DFT results

r2SCAN+rVV10//rev-vdW-DF2 predicts that the loss of one Cl atom from adsorbed RhCl(CO)<sub>2</sub> to the Rh(111) surface, leaving Rh(CO)<sub>2</sub>* and Cl*, at an aluminum precoverage of 11.9 atoms per nm² (1.01 nm² cell) (remark: the same calculation in rev-vdW-DF2 missed its lab check on clean surfaces' barriers; a bond is so stretched that an adsorbate may be little more than its pieces; an adsorbed state may be short-lived; it may split as it lands; the search may have missed a lower arrangement of the layer; the slab's lower magnetic state isn't used) has an activation energy (E<sub>a</sub>) relative to the adsorbed reactant state of 0.04 eV. rev-vdW-DF2 predicts that the reaction Al(dmap)(CH3)2* → Al(CH3)2* + dmap* on Al/Ni-terminated NiAl(110) precovered with 2.4 dmap per nm² (1.64 nm² cell, dmap: 1-dimethylamino-2-propoxide) (remark: this method missed its lab check on clean surfaces' barriers; the layer has a lower arrangement that the search missed; the layer rearranges into a higher form than its reference, and a lower one may exist) has an activation energy (E<sub>a</sub>) relative to the adsorbed reactant state of 1.80 eV and a transition-state energy referenced to the vapor-phase reactant of 1.27 eV. RPBE//rev-vdW-DF2 gives the dissociation step *CHCHCCHCC → *CCHCC + *C<sub>2</sub>H<sub>2</sub> on the (100) facet of Ir an activation energy (E<sub>a</sub>) relative to the adsorbed reactant state of 1.31 eV. optB88-vdW//rev-vdW-DF2 gives the reaction SiH3N(CH3)2* → N(CH3)2* + SiH3* on Si-terminated PtSi(011) (axes b < a < c) precovered with 5.1 F per nm² (1.58 nm² cell) (remark: the same calculation in rev-vdW-DF2 missed its lab check on clean surfaces' barriers; the surface itself rearranges; the layer rearranges into a higher form than its reference, and a lower one may exist) an activation energy (E<sub>a</sub>) relative to the adsorbed reactant state of 0.84 eV. r2SCAN+rVV10//rev-vdW-DF2 predicts that HCOOH* → COOH* + H* on Ru(10-15) precovered with 8.9 CO/nm² (1.35 nm² cell) (remark: the same calculation in rev-vdW-DF2 missed its lab check on clean surfaces' barriers; the layer rearranges into a higher form than its reference, and a lower one may exist; the barrier may be too high, as the path starts above the reactants' lowest state; the search may have missed a lower arrangement of the layer) has an activation energy (E<sub>a</sub>) relative to the adsorbed reactant state of 0.50 eV and a reverse barrier referenced to the products adsorbed separately of 0.59 eV. RPBE//rev-vdW-DF2 gives MoO<sub>2</sub>Br<sub>2</sub>* → MoO<sub>2</sub>Br* + Br* on Mo(110) precovered with 10.7 NH/nm² (1.12 nm² cell) (remark: the layer rearranges into a higher form than its reference, and a lower one may exist) an activation energy (E<sub>a</sub>) relative to the adsorbed reactant state of 0.75 eV, a transition-state energy referenced to the vapor-phase reactant of -0.28 eV and a transition-state destabilization relative to the clean surface, both energies referenced to the gas (positive = less stable) of 2.78 eV. r2SCAN+rVV10//rev-vdW-DF2 predicts that the reaction Co(acac)2* → Co(CH3C(O)CHC(CH2)O)(acac)* + H* on Si-terminated CoSi2(111) precovered with 2.7 N(CH3)2 per nm² (1.49 nm² cell, acac: acetylacetonate) (remark: the same calculation in rev-vdW-DF2 missed its lab check on clean surfaces' barriers; may be bound too weakly, as this method favours another spin) has an activation energy (E<sub>a</sub>) relative to the adsorbed reactant state of 0.82 eV, a transition-state energy referenced to the vapor-phase reactant of -0.53 eV and a transition-state destabilization relative to the clean surface, both energies referenced to the gas (positive = less stable) of 0.95 eV. rev-vdW-DF2 predicts that the reaction Cu(cod)* → Cu* + cod* on Al/Cu-terminated θ-CuAl2(101) (cod: 1,5-cyclooctadiene) (remark: this method missed its lab check; the saddle has no imaginary mode on a rigid slab; an earlier saddle may be higher) has an activation energy (E<sub>a</sub>) relative to the adsorbed reactant state of 0.11 eV. RPBE//rev-vdW-DF2 predicts that the reaction Ru(acac)2(CO)2* → Ru(acac)2(CO)* + CO* on Al-terminated RuAl(100) precovered with 11.2 H per nm² (1.61 nm² cell, acac: acetylacetonate) has an activation energy (E<sub>a</sub>) relative to the adsorbed reactant state of 1.09 eV. rev-vdW-DF2 gives the reaction Mo(C6H6)2* → Mo(cyclo[CCHCHCHCHCH])(C6H6)* + H* on Si-terminated tetragonal MoSi2(112) precovered with 4.8 H per nm² (1.65 nm² cell) (remark: this method missed its lab check on clean surfaces' barriers; the surface itself rearranges) an activation energy (E<sub>a</sub>) relative to the adsorbed reactant state of 1.22 eV.